DFT-r2SCAN gives Y4CoGe8 in Pmm2, no. 25 an electrons per atom (filled shells, Ge 4p) of 2.8 and a band centre from the Fermi level (filled shells, Ge 4p) of -2.75 eV.
r²SCAN+rVV10 predicts that Cs2Ni3Te4 in Fmmm, no. 69 has an electrons per atom (filled shells, Cs 5p) of 6.0, a band centre from the valence band top (filled shells, Cs 5p) of -9.39 eV, an electrons per atom (filled shells, Ni 3d) of 9.0, a band centre from the valence band top (filled shells, Ni 3d) of -1.50 eV, an electrons per atom (filled shells, Te 5s) of 1.8 and a band centre from the valence band top (filled shells, Te 5s) of -11.63 eV.
r²SCAN+rVV10 gives C14H17N3S in P-1 an electrons per atom (filled shells, C 2p) of 2.8, a band centre from the valence band top (filled shells, C 2p) of -5.46 eV, an electrons per atom (filled shells, H 1s) of 0.7, a band centre from the valence band top (filled shells, H 1s) of -6.06 eV, an electrons per atom (filled shells, N 2p) of 3.6 and a band centre from the valence band top (filled shells, N 2p) of -5.29 eV.
DFT-r2SCAN gives Y3NiRh2 in P-3m1, no. 164 an electrons per atom (filled shells, Y 4d) of 2.1, a band centre from the Fermi level (filled shells, Y 4d) of -2.38 eV, an electrons per atom (filled shells, Ni 3d) of 8.9, a band centre from the Fermi level (filled shells, Ni 3d) of -1.70 eV, an electrons per atom (filled shells, Rh 4d) of 8.4 and a band centre from the Fermi level (filled shells, Rh 4d) of -2.46 eV.
DFT-r2SCAN predicts that Ag8In in I4/mmm, no. 139 has an electrons per atom (filled shells, Ag 4d) of 9.9, a band centre from the Fermi level (filled shells, Ag 4d) of -4.87 eV, an electrons per atom (filled shells, In 5s) of 1.5, a band centre from the Fermi level (filled shells, In 5s) of -5.88 eV, an electrons per atom (filled shells, In 5p) of 2.6 and a band centre from the Fermi level (filled shells, In 5p) of -3.32 eV.
r²SCAN+rVV10 gives PbSe3 in P21/m, no. 11 an electrons per atom (filled shells, Pb 6s) of 1.9, a band centre from the valence band top (filled shells, Pb 6s) of -7.30 eV, an electrons per atom (filled shells, Pb 6p) of 1.7, an electrons per atom (filled shells, Se 4p) of 4.2 and a band centre from the valence band top (filled shells, Se 4p) of -3.05 eV.
DFT-r2SCAN predicts that TiCoGe2 in Pbam, no. 55 has an electrons per atom (filled shells, Ge 4p) of 2.9 and a band centre from the Fermi level (filled shells, Ge 4p) of -4.11 eV.
DFT-r2SCAN gives wulfenite (lead molybdate) in I41/a, no. 88 an electrons per atom (filled shells, Pb 6s) of 1.9, a band centre from the valence band top (filled shells, Pb 6s) of -5.16 eV, an electrons per atom (filled shells, Pb 6p) of 0.8, a band centre from the valence band top (filled shells, Pb 6p) of -3.71 eV, an electrons per atom (filled shells, Mo 4d) of 3.4 and a band centre from the valence band top (filled shells, Mo 4d) of -4.26 eV.
DFT-r2SCAN gives zircon-type terbium arsenate an electrons per atom (filled shells, O 2p) of 4.9 and a band centre from the valence band top (filled shells, O 2p) of -1.95 eV.
DFT-r2SCAN predicts that CoSbAs in Pmn21, no. 31 has an electrons per atom (filled shells, Co 3d) of 8.0, a band centre from the Fermi level (filled shells, Co 3d) of -1.78 eV, an electrons per atom (filled shells, Sb 5s) of 1.7, a band centre from the Fermi level (filled shells, Sb 5s) of -9.43 eV, an electrons per atom (filled shells, Sb 5p) of 3.2 and a band centre from the Fermi level (filled shells, Sb 5p) of -3.52 eV.
r²SCAN+rVV10 predicts that MgHg3Te4 in P-43m has an electrons per atom (filled shells, Hg 5d) of 10, a band centre from the valence band top (filled shells, Hg 5d) of -6.79 eV, an electrons per atom (filled shells, Te 5s) of 1.9, a band centre from the valence band top (filled shells, Te 5s) of -11.05 eV, an electrons per atom (filled shells, Te 5p) of 5.0 and a band centre from the valence band top (filled shells, Te 5p) of -2.17 eV.
DFT-r2SCAN gives La2Pd4InP3 in P-4m2, no. 115 an electrons per atom (filled shells, La 5d) of 2.1, a band centre from the Fermi level (filled shells, La 5d) of -2.71 eV, an electrons per atom (filled shells, La 4f) of 0.2, a band centre from the Fermi level (filled shells, La 4f) of -2.13 eV, an electrons per atom (filled shells, Pd 4d) of 9.2 and a band centre from the Fermi level (filled shells, Pd 4d) of -3.51 eV.